DFT (r2SCAN) run on CuIrO4 (Cmmm) finished: E_form = -0.74 eV atom⁻¹
DFT (r2SCAN) run on Ge0.929Zr0.071O2 (P4_2/mnm), random solid solution finished: E_form = -1.92 eV atom⁻¹
r2SCAN+U run on FeSbO2F2 (C2/c) finished: E_form = -2.08 eV atom⁻¹
r2SCAN+U run on Ni0.25Mn0.75O (Fm-3m), random alloy finished: E_form = -1.78 eV atom⁻¹
r2SCAN+rVV10 run on TaS2 (R-3m) finished: E_form = -1.18 eV atom⁻¹ [experiment: TaS2 (phase not stated): formation enthalpy -84.6 kcal/mol (298 K)]
DFT (r2SCAN) run on BaZr0.381Sn0.619O3 (Pm-3m), random solid solution finished: E_form = -2.91 eV atom⁻¹
DFT (r2SCAN) run on Ir0.75Pd0.25Ge (Pnma), random solid solution finished: E_form = -0.39 eV atom⁻¹
r2SCAN+rVV10 run on InP0.244As0.756 (F-43m), random solid solution finished: E_form = -0.36 eV atom⁻¹